Q: What does r2SCAN give for ScHf7 [Immm]?
A: The average Bader volume of Sc is 13.6 Å3 and the average Bader volume of Hf is 24.0 Å3.

Task: estimate the r2SCAN+rVV10 result for ScSeBr [Pmmn].
Answer: slope of E_g versus pressure -86.8 meV/GPa, calculated dE_g/d ln V 1.92 eV, calculated volume deformation potential of the minimum direct band gap 1.51 eV and bulk modulus −V(∂P/∂V) 22.1 GPa

Task: estimate the r2SCAN result for BaRhSn4 [Cmcm, orthorhombic].
Answer: resistivity × MFP, worst axis 23.8 ×10⁻¹⁶ Ω m²

Task: estimate the r2SCAN result for Sr3YRhO6 [R-3c, rhombohedral].
Answer: ratio of bulk to shear moduli (K/G) 1.81, compressional wave velocity 5.93 km/s, transverse sound velocity 3.34 km/s, v_m 3.72 km/s, Debye temperature 457 K and theoretical minimum κ_L 1.2 W m⁻¹ K⁻¹

Q: What does r2SCAN give for La3Y2 [R-3m, rhombohedral]?
A: The imaginary part of the interband dielectric function at 3 eV is 9.2 and the imaginary part of the interband dielectric function at 5 eV is 3.0.

Task: estimate the r2SCAN result for MnNi6As [P4/mmm, tetragonal].
Answer: site-resolved magnetic moment (Mn) 3.57 μB and site-resolved magnetic moment (As) 0.04 μB

Task: estimate the r2SCAN result for Ba2CaGa2O6 [I4/mmm, tetragonal].
Answer: number of electrons in occupied 2p states per O atom 5.2 and occupied O 2p band centre relative to the VBM -2.05 eV

Task: estimate the r2SCAN+rVV10 result for Rb3SF [P4/mbm, tetragonal].
Answer: atomic volume 29.2 Å^3/atom